First-principles data

Within r2SCAN on HSE06 geometries, Rh on Al's site in α-Al2O3 [R-3c] (charge -2, spin 1, about C3 symmetry, nucleus: Rh with 6 O at 2.13 to 2.27 Å, part of the defect and with the most spin) is found to have an atomic spin population (Voronoi partitioning) of 1.604 electrons.
A defect pair of a substitutional F impurity at the O site and a substitutional Mg impurity at the Hf site (F$_{O}$–Mg$_{Hf}$) in ordered Hf$_{0.5}$Zr$_{0.5}$O$_{2}$ [Pc] (polar orthorhombic phase, Hf and Zr in alternate (001) planes, charge 0, spin 1/2, on the O site with 1 Hf and 2 Zr at a mean 2.11 Å, about C1 symmetry, nucleus: Hf with 7 O at 2.02 to 2.26 Å, 2.26 Å from the atom with the most spin) was studied in PBEsol on HSE06 geometries (remark: this charge is never the stable one), where its atomic spin population (Voronoi partitioning) equals -0.009 electrons.
A defect pair of a substitutional Mg impurity at the Hf site and a substitutional Sc impurity at the Hf site (Mg$_{Hf}$–Sc$_{Hf}$) in o-HfO$_{2}$ [Pca2$_{1}$] (charge 0, spin 1/2, about C1 symmetry, nucleus: Hf with 7 O at 2.07 to 2.23 Å, 2.12 Å from the atom with the most spin) was studied in PBEsol on HSE06 geometries (remark: a lower, rearranged state exists; the electron may be partly the host's own), where its atomic spin population (Voronoi partitioning) equals -0.011 electrons.
A defect pair of a substitutional La impurity at the Hf site and a substitutional Y impurity at the Hf site (La$_{Hf}$–Y$_{Hf}$) in HfSiO$_{4}$ [I4$_{1}$/amd] (charge 0, spin 1, about C1 symmetry, nucleus: Y with 8 O at 2.19 to 2.60 Å, part of the defect, 5.77 Å from the atom with the most spin) was studied in HSE06 hybrid DFT (remark: the defect's images may have set the spin's place), where its atomic spin population (Voronoi partitioning) equals -0.004 electrons, its s-projected spin magnetization within the atom's PAW sphere equals -0.002 electrons, its spin-up minus spin-down p occupation in the atom's PAW sphere equals 0.001 electrons, its integrated d spin density inside the atomic PAW sphere equals -0.006 electrons and its f-projected spin magnetization within the atom's PAW sphere equals 0.002 electrons.
Within HSE06 hybrid DFT, C on Si's site next to Mg on Si's site in 4H-SiC [P63mc] (4H polytype, charge -1, spin 1/2, on the quasi-cubic site of Si and the quasi-cubic site of Si, about C1 symmetry, nucleus: Si with 4 C at 1.86 to 1.93 Å, 1.93 Å from the atom with the most spin, mean of 2 alike) is found to have an atomic spin population (Voronoi partitioning) of 0.005 electrons, a s-projected spin magnetization within the atom's PAW sphere of -0.003 electrons, a spin-up minus spin-down p occupation in the atom's PAW sphere of -0.008 electrons and an integrated d spin density inside the atomic PAW sphere of 0.009 electrons.
As on Ge's site next to a vacancy of Ge in diamond-cubic Ge [Fd-3m] (at the measured lattice, charge 0, spin 1/2, about Cs symmetry, nucleus: Ge with 3 Ge at 2.47 to 2.55 Å, 3.52 Å from the atom with the most spin, mean of 2 alike) was studied in DD-PBE0 on HSE06 geometries (remark: probably depends on the cell's size; sensitive to the k-mesh), where its atomic spin population (Voronoi partitioning) equals 0.043 electrons.
Within PBEsol on HSE06 geometries, a defect pair of a substitutional F impurity at the O site and a substitutional P impurity at the Si site (F$_{O}$–P$_{Si}$) in ZrSiO$_{4}$ [I4$_{1}$/amd] (charge -1, spin 1/2, about C1 symmetry, nucleus: Zr with 1 F at 2.10 Å and 7 O at 2.17 to 2.33 Å, 3.47 Å from the atom with the most spin) (remark: this charge is never the stable one) is found to have an atomic spin population (Voronoi partitioning) of 0.240 electrons.
Co on La's site in hexagonal La2O3 [P-3m1] (charge +1, spin 5/2, about C3v symmetry, nucleus: La with 7 O at 2.32 to 2.72 Å, 3.35 Å from the atom with the most spin, mean of 3 alike) was studied in HSE06 hybrid DFT, where its atomic spin population (Voronoi partitioning) equals -0.002 electrons, its s-projected spin magnetization within the atom's PAW sphere equals 0.001 electrons, its spin-up minus spin-down p occupation in the atom's PAW sphere equals 0.003 electrons and its integrated d spin density inside the atomic PAW sphere equals -0.004 electrons.
A defect pair of a substitutional B impurity at the Si site and a substitutional Ge impurity at the Si site (B$_{Si}$–Ge$_{Si}$) in beta-Si$_{3}$N$_{4}$ [P6$_{3}$/m] (charge 0, spin 1/2, about Cs symmetry, nucleus: Si with 4 N at 1.73 to 1.76 Å, 3.22 Å from the atom with the most spin, mean of 2 alike) was studied in PBEsol on HSE06 geometries, where its atomic spin population (Voronoi partitioning) equals 0.002 electrons.
Within r2SCAN on HSE06 geometries, a defect pair of a N-on-O antisite defect and an O-on-N antisite defect (N$_{O}$–O$_{N}$) in Si$_{2}$N$_{2}$O [Cmc2$_{1}$] (charge +1, spin 1/2, about C1 symmetry, nucleus: Si with 3 N at 1.66 to 1.70 Å and 1 O at 1.78 Å, 1.66 Å from the atom with the most spin) is found to have an atomic spin population (Voronoi partitioning) of -0.003 electrons.
A defect pair of an As-on-Ga antisite defect and a substitutional O impurity at the As site (As$_{Ga}$–O$_{As}$) in GaAs (charge 0, spin 1/2, about C3v symmetry, nucleus: Ga with 4 As at 2.45 to 2.46 Å, 11.96 Å from the atom with the most spin, mean of 3 alike) was studied in HSE06 hybrid DFT (remark: this charge is never the stable one; the cell is far too small for this state), where its atomic spin population (Voronoi partitioning) equals 0.006 electrons, its s-projected spin magnetization within the atom's PAW sphere equals 0.004 electrons and its spin-up minus spin-down p occupation in the atom's PAW sphere equals 0.002 electrons.
A defect pair of a substitutional Fe impurity at the Ga site and a substitutional Mg impurity at the Ga site (Fe$_{Ga}$–Mg$_{Ga}$) in GaN (charge -1, spin 5/2, about Cs symmetry, nucleus: Fe with 4 N at 1.92 to 1.98 Å, part of the defect and with the most spin) was studied in PBEsol on HSE06 geometries, where its atomic spin population (Voronoi partitioning) equals 3.810 electrons.
Within PBEsol on HSE06 geometries, In on Sn's site next to Sb on Sn's site in rutile SnO2 [P42/mnm] (charge +1, spin 1/2, about Cs symmetry, nucleus: Sn with 6 O at 1.99 to 2.15 Å, 2.15 Å from the atom with the most spin) is found to have an atomic spin population (Voronoi partitioning) of -0.005 electrons.
A defect pair of a substitutional Fe impurity at the Ga site and a substitutional Zr impurity at the Ga site (Fe$_{Ga}$–Zr$_{Ga}$) in β-Ga$_{2}$O$_{3}$ [C2/m] (charge +1, spin 5/2, on the Ga site with 6 O at a mean 2.00 Å and the Ga site with 6 O at a mean 2.00 Å, about C1 symmetry, nucleus: Fe with 6 O at 1.92 to 2.18 Å, part of the defect and with the most spin) was studied in PBEsol on HSE06 geometries, where its atomic spin population (Voronoi partitioning) equals 4.046 electrons.
Within r2SCAN on HSE06 geometries, a defect pair of a substitutional S impurity at the O site and a substitutional Sn impurity at the Si site (S$_{O}$–Sn$_{Si}$) in alpha-quartz SiO$_{2}$ (charge +3, spin 1/2, about C1 symmetry, nucleus: S with 2 O at 1.55 Å, part of the defect and with the most spin) is found to have an atomic spin population (Voronoi partitioning) of 0.619 electrons.
Within HSE06 hybrid DFT, a defect pair of a substitutional Hf impurity at the Zr site and a substitutional Si impurity at the Zr site (Hf$_{Zr}$–Si$_{Zr}$) in baddeleyite (ZrO$_{2}$) (charge -1, spin 1/2, about C1 symmetry, nucleus: Si with 3 O at 1.66 to 1.69 Å, part of the defect and with the most spin) is found to have an atomic spin population (Voronoi partitioning) of 0.615 electrons, a s-projected spin magnetization within the atom's PAW sphere of 0.175 electrons, a spin-up minus spin-down p occupation in the atom's PAW sphere of 0.175 electrons and an integrated d spin density inside the atomic PAW sphere of 0.007 electrons.
Ni on Si's site in zinc-blende SiGe [F-43m] (an ordered alloy, charge +1, spin 1/2, about C3v symmetry, nucleus: Ge with 1 Ni at 2.34 Å and 3 Si at 2.39 to 2.43 Å, 2.34 Å from the atom with the most spin, mean of 3 alike) was studied in HSE06 hybrid DFT (remark: sensitive to the k-mesh), where its atomic spin population (Voronoi partitioning) equals 0.021 electrons, its s-projected spin magnetization within the atom's PAW sphere equals 0.003 electrons, its spin-up minus spin-down p occupation in the atom's PAW sphere equals -0.001 electrons and its integrated d spin density inside the atomic PAW sphere equals 0.002 electrons.
A defect pair of a substitutional Si impurity at the Y site and an Y vacancy (Si$_{Y}$–V$_{Y}$) in cubic Y$_{2}$O$_{3}$ [Ia-3] (charge -1, spin 1/2, on the Y site with 6 O at a mean 2.28 Å and the Y site with 6 O at a mean 2.28 Å, about C1 symmetry, nucleus: Y with 6 O at 2.20 to 2.55 Å, 2.21 Å from the atom with the most spin) was studied in DD-PBE0 on HSE06 geometries (remark: this charge is never the stable one), where its atomic spin population (Voronoi partitioning) equals -0.006 electrons.
A substitutional Cr impurity at the Ti site (Cr$_{Ti}$) in anatase TiO$_{2}$ (charge +2, spin 1, about Cs symmetry, nucleus: Cr with 6 O at 1.62 to 2.06 Å, part of the defect and with the most spin) was studied in DD-PBE0 on HSE06 geometries (remark: a lower, rearranged state exists; the ground state is unsure), where its atomic spin population (Voronoi partitioning) equals 1.040 electrons.
A defect pair of a substitutional Ga dopant and an interstitial Ni atom (Ga$_{Si}$–Ni$_{i}$) in Si (charge 0, spin 1/2, about Cs symmetry, nucleus: Si with 4 Si at 2.34 to 2.36 Å, 4.51 Å from the atom with the most spin, mean of 2 alike) was studied in HSE06 hybrid DFT, where its atomic spin population (Voronoi partitioning) equals 0.019 electrons, its s-projected spin magnetization within the atom's PAW sphere equals 0.002 electrons and its spin-up minus spin-down p occupation in the atom's PAW sphere equals 0.009 electrons.
A substitutional W dopant (W$_{C}$) in diamond (C) (charge +1, spin 1/2, about D2d symmetry, nucleus: C with 4 C at 1.52 to 1.54 Å, 5.06 Å from the atom with the most spin, mean of 8 alike) was studied in r2SCAN on HSE06 geometries, where its atomic spin population (Voronoi partitioning) equals 0.001 electrons.